Computed values

Within DD-r2SCANH with spin-orbit coupling, ScLiSe2 in R-3m, #166 is found to have a DD-r2SCANH minimum direct gap minus fundamental gap of 0.90 eV.
Within DD-r2SCANH with spin-orbit coupling, BaPbF6 (barium hexafluoroplumbate) in R-3m, #166 is found to have a DD-r2SCANH minimum direct gap minus fundamental gap of 0.14 eV.
scheelite-type calcium selenate was studied in DD-r2SCANH with spin-orbit coupling, where its DD-r2SCANH minimum direct gap minus fundamental gap equals 0.04 eV.
monoclinic ScKRb2F6 was studied in DD-r2SCANH with spin-orbit coupling, where its DD-r2SCANH minimum direct gap minus fundamental gap equals 0.02 eV.
Within DD-r2SCANH with spin-orbit coupling, Ta3SI7 in P3m1 is found to have a DD-r2SCANH minimum direct gap minus fundamental gap of 0.01 eV.
Within DD-r2SCANH with spin-orbit coupling, Zn2Al2TaN5 in Cmc21 is found to have a DD-r2SCANH minimum direct gap minus fundamental gap of 0.00 eV.
Cu4TiS4 in I-42m was studied in DD-r2SCANH with spin-orbit coupling, where its DD-r2SCANH minimum direct gap minus fundamental gap equals 0.01 eV.
BiLaBa2O6 in Fm-3m, #225 was studied in DD-r2SCANH with spin-orbit coupling, where its DD-r2SCANH minimum direct gap minus fundamental gap equals 0.45 eV.
Pt3Rb2Se4 in Fmmm, #69 was studied in DD-r2SCANH with spin-orbit coupling, where its DD-r2SCANH minimum direct gap minus fundamental gap equals 0.18 eV.
Within DD-r2SCANH with spin-orbit coupling, Li2CsBr3 in Immm, #71 is found to have a DD-r2SCANH minimum direct gap minus fundamental gap of 0.00 eV.
Within DD-r2SCANH with spin-orbit coupling, BaSbO3 in R-3, #148 is found to have a DD-r2SCANH minimum direct gap minus fundamental gap of 1.16 eV.
AcNaO2 in Pnma, #62 was studied in DD-r2SCANH with spin-orbit coupling, where its DD-r2SCANH minimum direct gap minus fundamental gap equals 0.41 eV.
Within DD-r2SCANH with spin-orbit coupling, Zr2BrCl3 in Pnma is found to have a DD-r2SCANH minimum direct gap minus fundamental gap of 0.41 eV.
Within DD-r2SCANH, BeCaSiO4 in I-4, #82 is found to have a DD-r2SCANH minimum direct gap minus fundamental gap of 0.16 eV.
CdP4 (cadmium tetraphosphide) in P2_1/c, #14 was studied in DD-r2SCANH with spin-orbit coupling, where its DD-r2SCANH minimum direct gap minus fundamental gap equals 0.19 eV.
TiBaLi2O4 in Ama2, #40 was studied in DD-r2SCANH with spin-orbit coupling, where its DD-r2SCANH minimum direct gap minus fundamental gap equals 0.02 eV.